Calculated properties

We ran rev-vdW-DF2 on the band of the antisymmetric C-H stretch of CH3 bonded to N (3 modes per cell) at the reacting site after the step SiMe3(NMe2) → SiMe3* + NMe2* on half a monolayer of O in threefold-hollow sites on Mo(110), 2×1 (cell area 1.1 nm²) (remark: such values missed their lab check in r2SCAN+rVV10; the product may have lower forms) and found that its intensity-weighted band centre (harmonic) is 2979 cm^-1.